DFT results

The reaction Ta-N + H2O → Ta-OH + H-N of one molecule with one Ta-N bond in Ta3N5 (amorphous) (product, from one representative scissile bond (1.91 Å) with the attacked Ta centre bound to 4 N and the leaving-group N bound to 3 Ta at 109° and 133° to the scissile bond) was studied in r2SCAN+rVV10 (remark: a learned potential made the glass; other bonds change too; the molecule splits at another bond first; the attacked bond doesn't fully break), where its partial charge of the attacked tantalum from Bader analysis equals 2.53 e, its Bader charge q(N) of the leaving atom equals -1.51 e, its Bader charge of the oxygen from the molecule equals -1.32 e and its Bader charge on the transferred H atom equals 0.46 e. The reaction Ta-O + NH3 → Ta-NH2 + H-O of one molecule with one Ta-O bond in Ta2O5 (amorphous) (one typical site with d(Ta–O) = 2.13 Å, CN(attacked Ta) = 6 O, CN(leaving O) = 3 Ta, ∠Ta–O–Ta = 98° and 147° to this bond, evaluated in the reactant complex) was studied in r2SCAN+rVV10 (remark: a learned potential made the glass), where its partial charge of the attacked tantalum from Bader analysis equals 2.94 e, its Bader charge q(O) of the leaving atom equals -1.28 e, its Bader charge of the nitrogen from the molecule equals -1.37 e and its Bader charge on the transferred H atom equals 0.50 e.